Compound, Symmetry, Theory, Result
Ac₂O₇Pu₂, "Fd3̄m, no. 227", r2SCAN, nearest neighbours (Pu–O) 2.24 Å; nearest neighbours (Ac–O) 2.46 Å
Ca₃Ga₂Sn₄, "C2/m, no. 12", r2SCAN, nearest neighbours (Ga–Sn) 2.76 Å; nearest neighbours (Ca–Sn) 3.13 Å; nearest neighbours (Ca–Ga) 3.28 Å
NiRhTaZn, "F4̄3m, no. 216", r2SCAN, nearest neighbours (Ni–Zn) 2.62 Å; nearest neighbours (Ta–Ni) 2.62 Å; nearest neighbours (Ta–Rh) 2.62 Å
C30H28N2O4S4, P-1, r2SCAN+rVV10, nearest neighbours (C–H) 1.08 Å; nearest neighbours (C–O) 1.21 Å; nearest neighbours (C–C) 1.37 Å; nearest neighbours (C–N) 1.40 Å; nearest neighbours (C–S) 1.70 Å
CeO₃Rb₂, "C2/m, no. 12", r2SCAN, nearest neighbours (Ce–O) 2.30 Å; nearest neighbours (Rb–O) 2.71 Å
CaMg₅, "Cmmm, no. 65", r2SCAN, nearest neighbours (Mg–Mg) 3.05 Å; nearest neighbours (Ca–Mg) 3.30 Å
Cl₆KPuRb, "P3̄1c, no. 163", r2SCAN+rVV10, nearest neighbours (Pu–Cl) 2.60 Å; nearest neighbours (K–Cl) 3.11 Å; nearest neighbours (Rb–Cl) 3.24 Å
AcBaBiO₄, "Imma, no. 74", r2SCAN, nearest neighbours (Bi–O) 2.41 Å; nearest neighbours (Ac–O) 2.51 Å; nearest neighbours (Ba–O) 2.53 Å